Simulation summary

Task: estimate the rev-vdW-DF2 result for CH₃CH on Si-terminated tetragonal MoSi₂(112).
Answer: sum of net atomic Bader charges over the adsorbate -1.16 e, ΔΦ_ads at an area of 1.24 nm² per adsorbate -0.25 eV and highest harmonic vibrational frequency of the adsorbate 2988 cm^-1